First-principles data

amorphous carbon-doped silicon oxide (SiCOH) with a methyl/Si molar ratio of two thirds (represented by Si27C18O45H54), reaction Si-O + HBr → Si-Br + H-O of one molecule with one Si-O bond, one bond chosen as representative, 1.61 Å long, coordination 4 O at the attacked Si and 2 Si at the leaving O, angle at that O 145°; transition-state theory on r2SCAN+rVV10 (remark: not checked against measurements; the glass is a bond-switching model; rough, as the saddle's unstable mode wasn't resolved; no tunnelling or back reaction); log₁₀ A (pre-exponential factor A in s⁻¹, with zero-point correction, 900 °C): 11.2
a-SiCN:H (39 at.% H, Si36N22C28H54), reaction Si-H + H2O → Si-OH + H2 of one molecule with one Si-H bond, one representative scissile bond of 1.49 Å, first coordination shells: 1 H and 3 C around the attacked Si, 1 Si around the leaving H; transition-state theory on r2SCAN+rVV10 (remark: not checked against measurements; the glass is a bond-switching model; no tunnelling or back reaction); log₁₀ A (pre-exponential factor A in s⁻¹, with zero-point correction, 25 °C): 14.2; log10 of the first-order rate constant in s⁻¹ at 400 °C for a molecule adjacent to the bond: -0.1; log10 per-bond rate (s⁻¹, equilibrated with 1 bar of gas, 400 °C): -5.0; log₁₀ A (pre-exponential factor A in s⁻¹, with zero-point correction, 400 °C): 13.0; log10 of the first-order rate constant in s⁻¹ at 900 °C for a molecule adjacent to the bond: 5.1; log10 per-bond rate (s⁻¹, equilibrated with 1 bar of gas, 900 °C): -0.5